Simulation summary

| Compound | Space group | Theory | Volume [Å³ per atom] |
|---|---|---|---|
| Hf4Os3Zn | P4/mmm, no. 123 | r2SCAN meta-GGA | 17.2 |
| HfFeSb | F-43m, no. 216 | r2SCAN meta-GGA | 19.1 |